With r2SCAN-D4/SMD//B3LYP-D4, we obtain for the scission by aqueous HF2⁻ of the Ti–N bond in a Ti(OH)3-NHTi(OH)3 cluster modeling the oxidized surface of titanium nitride (1 M etchant, 3 more waters treated explicitly, bond from the metal to the incoming group forms first) (remark: this method missed its lab check; includes the metal's uptake of water; the metal may hold too few waters; forms with a further bridge, which can be much lower, were left out) a Gibbs free energy of the reactant complex relative to the separated reactants at 25 °C of -28.5 kJ/mol, an activation free energy from the separated reactants to the first transition state (Ti–F bond formation) at 25 °C of -27.1 kJ/mol, a Gibbs free energy of the first intermediate (bond intact, new non-water ligand on the metal) relative to the separated reactants at 25 °C of -58.3 kJ/mol, a ΔG‡(TS2) with respect to the separated reactants for Ti–F bond formation at 25 °C of -49.6 kJ/mol and a free energy at 25 °C of the third activated complex (cleavage of the Ti-N bond) with the separated reactants taken as zero of -77.0 kJ/mol.
With DFT-HSE06, we obtain for near-interfacial V_O defect containing 2 added H atoms, m-HfO2(001) on a-SiO2 (0.7 Å from interface 1, on the monoclinic HfO2 side) (remark: one site in one model; the passivant doesn't stay bonded at the defect; its depth differs with its charge; this method missed its lab check) an isotropic 177Hf hyperfine splitting constant of the atom bearing the most spin density, in the +3 charge state of 305.1 MHz.